Computed values

formula & system & theory & remark & nuclear quadrupole coupling constant C_Q of ¹⁷O [MHz] \\
\hline
a-InGaZnO4 (cooling rate 270 K/ps) & O atom (bonded to 1 In, 1 Ga and 1 Zn; to 2 In, 1 Ga and 1 Zn without the defect; 3.40 Å from the defect) at interstitial H (charge -1; as H on metal; nearest metals In at 1.9 Å, In at 1.9 Å, Zn at 2.9 Å, Ga at 3.1 Å and Zn at 3.7 Å) & LAK on r2SCAN geometries & such values missed their lab check; a learned potential made the glass; usually not the lowest form at this charge & 2.52 \\